First-principles data

amorphous mixed oxide of indium, gallium and zinc in the atomic proportions 1:2:1, O atom (neighbours Ga at 1.89 Å (which has 4 O), Ga at 1.91 Å (5 O), Zn at 2.14 Å (4 O), In at 2.29 Å (6 O)), defect-free, quenched sample 3 / r2SCAN (remark: not checked against measurements; a learned potential made the glass) / initial-state O 1s binding-energy shift (relative to its element's mean in the defect-free film) 0.61 eV
tetragonal Al3Zr in I4/mmm, tetragonal, off-center substitutional Cl at the Zr site, D023 structure / r2SCAN + defect scattering theory (remark: not checked against measurements) / residual resistivity in the dilute limit (averaged over directions) 55.2 μΩ cm per at.% / residual resistivity in the dilute limit (along a) 42.7 μΩ cm per at.% / residual resistivity in the dilute limit (along c) 80.1 μΩ cm per at.%
gaseous trimethylsilane (SiHMe3), Si atom (bonded to H and 3 C), isolated molecule / PBEsol ΔSCF on r2SCAN+rVV10 geometries / core-level Si 2p3/2 binding energy (from the vacuum level, calibrated to one measured line) 105.99 eV / core-level Si 2p3/2 binding-energy shift (relative to Si bonded to 4 H in gaseous SiH4) -1.11 eV
bixbyite In2O3, nearest-neighbor Ge_In–N_O pair, charge +1, spin 1/2, on the In site with 6 O at a mean 2.18 Å, about C1 symmetry, nucleus: N with 1 Ge at 1.96 Å and 3 In at 2.21 to 2.50 Å, part of the defect and with the most spin / HSE06 (remark: this charge is never the stable one) / net p spin on the atom (in its PAW sphere) 0.531 electrons
4H-SiC, point defect F_C, 4H polytype, hexagonal (h) C site, charge +1, F relaxed off the site, no free-carrier scattering, 1e20 defects/cm³, averaged over directions / r2SCAN + T-matrix and Boltzmann transport (remark: this method missed its lab check on dopants that give free carriers) / lattice thermal conductivity at 300 K (with only the defect's mass change) 416 W/(m K)
decomposition of surface-bound COOH to surface-bound CO and OH on silicon-terminated Mo5Si3(110) / r2SCAN+rVV10//rev-vdW-DF2 (remark: not checked against measurements) / reaction energy (each species adsorbed separately) -1.09 eV
α-Al2O3, point defect Cu_i, charge +2, spin 1/2, about Ci symmetry / PBEsol on HSE06 geometries / net spin on all the Al atoms 0.00 electrons / net spin on all the Cu atoms 0.57 electrons / net spin on all the O atoms 0.43 electrons
AlN, point defect C_Al, charge +2, spin 1/2, about Cs symmetry, nucleus: Al with 4 N at 1.86 to 1.88 Å, 1.88 Å from the atom with the most spin, mean of 2 alike / r2SCAN on HSE06 geometries / quadrupole coupling eQVzz/h of ²⁷Al -3.50 MHz / net spin on the atom (in its Voronoi cell) -0.002 electrons